Computed values

Task: estimate the DFT (r2SCAN) result for tetragonal ZrIrPtIn (I-4m2, tetragonal).
Answer: V/N 17.3 Å3/atom

Task: estimate the DFT (r2SCAN) result for tetragonal MoPd6Sn (P4/mmm, tetragonal).
Answer: total magnetic moment per atom 0.22 μB/atom

Q: What does DFT (r2SCAN) give for orthorhombic Co4Ir3 (Immm, orthorhombic)?
A: The g(E_F) is 1.12 per eV per atom.

Task: estimate the DFT (r2SCAN) result for V3Sb(PO4)6 (P1).
Answer: rigidity modulus 46.6 GPa, tensile modulus 112 GPa, lateral contraction ratio ν 0.20, D_calc 3.22 g/cm^3, bulk modulus B 61.7 GPa and elastic anisotropy (universal index) 0.83

Q: What does r2SCAN+rVV10 give for monoclinic MoHS (P21/m, monoclinic)?
A: The Mo 4d electron count per atom (filled states) is 5.2, the Mo 4d-band center vs. E_F (occupied states) is -3.58 eV, the H 1s electron count per atom (filled states) is 1.1, the H 1s-band center vs. E_F (occupied states) is -5.79 eV, the S 3p electron count per atom (filled states) is 4.2 and the S 3p-band center vs. E_F (occupied states) is -4.18 eV.

Q: What does DFT (r2SCAN) give for Cu2Au4GaSb (R-3m)?
A: The bare Drude plasma energy is 6.06 eV, the lowest principal unscreened plasma frequency is 5.74 eV, the lowest-energy plasmon is 11.86 eV, the localized surface plasmon resonance quality factor −ε_1/ε_2 at 633 nm is 0.84, the solar absorptance at zero transmittance is 28 % and the fraction of daylight transmitted by a 10-nm-thick film is 23 %.

Q: What does hybrid DFT (HSE06) give for triclinic C30H24N4 (P-1, triclinic)?
A: The calculated E_gap is 2.82 eV.

Task: estimate the DFT (r2SCAN) result for cubic Sc4O3N (Pm-3m, cubic).
Answer: E_f -2.94 eV per atom

Q: What does r2SCAN+rVV10 give for triclinic C12H9BrN2O2S (P-1, triclinic)?
A: The magnitude of C_Q(Br) is 548 MHz and the highest nuclear quadrupole resonance frequency of bromine is 274 MHz.

Q: What does DFT (r2SCAN) give for orthorhombic La3BiO4Cl4 (Amm2, orthorhombic)?
A: The effective mass of holes in the c direction is 1.6 m_0, the a-axis hole effective mass is 1.8 m_0 and the hole effective mass along b is 3.5 m_0.

Task: estimate the DFT (r2SCAN) result for orthorhombic TiTaCr (Amm2, orthorhombic).
Answer: μ_0M_s 0.16 T and P(E_F) 1 %

Q: What does DFT (r2SCAN) give for orthorhombic KBa2PaO5 (Immm, orthorhombic)?
A: The K 3p electron count per atom (filled states) is 6.0, the K 3p-band center vs. VBM (occupied states) is -13.49 eV, the Ba 5p electron count per atom (filled states) is 5.9, the Ba 5p-band center vs. VBM (occupied states) is -10.99 eV, the Pa 6d electron count per atom (filled states) is 1.7 and the Pa 6d-band center vs. VBM (occupied states) is -2.69 eV.

Task: estimate the DFT (r2SCAN) result for HfNi5Sb (P4/mmm).
Answer: mean Bader effective charge Q_B of Hf 1.60 e, mean Bader effective charge Q_B of Ni -0.35 e and mean Bader effective charge Q_B of Sb 0.14 e

Task: estimate the DFT (r2SCAN) result for hexagonal La5RuPb3 (P63/mcm, hexagonal).
Answer: V/N 32.6 Å3/atom

Task: estimate the DFT (r2SCAN) result for triclinic SrPdVO5 (P-1, triclinic).
Answer: E_above_hull 78 meV per atom, cohesive energy per atom 5.26 eV per atom and D_calc 4.99 g/cm^3

Q: What does DFT (r2SCAN) give for tetragonal Ti3Ge (I-4, tetragonal)?
A: The V/N is 16.7 Å3/atom.

Task: estimate the r2SCAN+rVV10 result for orthorhombic Rb2Ni3Se4 (Fmmm, orthorhombic).
Answer: electron effective mass along a 0.69 m_0, m_e*[001] 1.1 m_0 and m_e* along b 1.9 m_0

Q: What does DFT (r2SCAN) give for Mn3RhS6 (R-3)?
A: The 15 component of the elastic stiffness tensor in Voigt notation is -8.3 GPa.

Q: What does DFT (r2SCAN) give for La2MgZn4Ga3 (P-4m2)?
A: The E_f is -0.52 eV per atom.

Q: What does DFT (r2SCAN) give for hexagonal Zr6RuSe2 (P-62m, hexagonal)?
A: The Zr 4d electron count per atom (filled states) is 3.1, the Zr 4d-band center vs. E_F (occupied states) is -1.95 eV, the Ru 4d electron count per atom (filled states) is 7.3, the Ru 4d-band center vs. E_F (occupied states) is -2.76 eV, the Se 4p electron count per atom (filled states) is 4.4 and the Se 4p-band center vs. E_F (occupied states) is -5.59 eV.

Q: What does DFT (r2SCAN) give for triclinic NaAgZr2F11 (P-1, triclinic)?
A: The 11 component of the elastic stiffness tensor in Voigt notation is 30.5 GPa, the 12 component of the elastic stiffness tensor in Voigt notation is 17.5 GPa, the 13 component of the elastic stiffness tensor in Voigt notation is 20.4 GPa, the 22 component of the elastic stiffness tensor in Voigt notation is 46.6 GPa, the 23 component of the elastic stiffness tensor in Voigt notation is 33.0 GPa and the 33 component of the elastic stiffness tensor in Voigt notation is 118 GPa.

Task: estimate the r2SCAN+U+rVV10 result for monoclinic Cu2PdBr8 (C2/m, monoclinic).
Answer: nearest-neighbour bond length d(Cu–Br) 2.35 Å, distance between nearest bromine atoms 2.45 Å and nearest-neighbour bond length d(Pd–Br) 2.49 Å

Q: What does DFT (r2SCAN) give for tetragonal Zr8Pd3In (P4/mmm, tetragonal)?
A: The bare Drude plasma energy is 3.64 eV, the lowest principal unscreened plasma frequency is 2.78 eV, the lowest-energy plasmon is 14.32 eV, the localized surface plasmon resonance quality factor −ε_1/ε_2 at 633 nm is 0.11, the solar absorptance at zero transmittance is 39 % and the fraction of daylight transmitted by a 10-nm-thick film is 18 %.

Task: estimate the DFT (r2SCAN) result for monoclinic Y2B5 (C2/c, monoclinic).
Answer: incompressibility 131 GPa